[DD-PBE0 on HSE06 geometries] diamond cubic Si, substitutional nickel dopant, charge -1, spin 1/2, about Cs symmetry, nucleus: Si with 1 Ni at 2.24 Å and 3 Si at 2.30 to 2.38 Å, 2.24 Å from the atom with the most spin (remark: not the lowest state that a search found; the ground state is unsure): local spin population from Voronoi analysis = 0.013 electrons
[r²SCAN on HSE06 geometries] 4H-SiC (P6₃mc), hydrogen–boron complex (Hᵢ–B_C), 4H polytype, charge -1, spin 1/2, on the quasi-cubic site of C, about Cs symmetry, nucleus: C with 4 Si at 1.87 to 1.88 Å, 3.45 Å from the atom with the most spin (remark: this charge is never the stable one): local spin population from Voronoi analysis = 0.024 electrons
[DD-PBE0 on HSE06 geometries] baddeleyite-type HfO₂, fluorine–fluorine complex (Fᵢ–F_O), charge -1, spin 1/2, on the O site with 3 Hf at a mean 2.08 Å, about C1 symmetry, nucleus: Hf with 7 O at 2.05 to 2.26 Å, 3.42 Å from the atom with the most spin: local spin population from Voronoi analysis = 0.016 electrons
[r²SCAN on HSE06 geometries] alpha-quartz SiO2 (P3221), vacancy of Si next to interstitial H, charge 0, spin 1/2, about C1 symmetry, nucleus: Si with 4 O at 1.60 to 1.61 Å, 4.09 Å from the atom with the most spin: local spin population from Voronoi analysis = 0.000 electrons